{"compound": "trigonal C1 Ge5 Si4 Zr2", "space_group": "P3m1", "method": "PET-OMat-S (machine-learned potential)", "volume [Å³/atom]": 19.2}
{"compound": "monoclinic titanium tin nitride (Ti₅SnN₆)", "space_group": "C2/m", "system": "under biaxial strain of +4.5% in the (001) plane", "method": "PET-MAD-S 1.6 (machine-learned potential)", "volume [Å³/atom]": 10.7}
{"compound": "tetragonal intermetallic Pt₃Fe₃Co₂", "space_group": "P4̄m2", "method": "PET-OMat-S (machine-learned potential)", "volume [Å³/atom]": 13.2}
{"compound": "tetragonal strontium titanium tin oxide (Sr₂TiSnO₆)", "space_group": "P4/mmm", "system": "4 GPa", "method": "DFT-LDA", "volume [Å³/atom]": 12.0}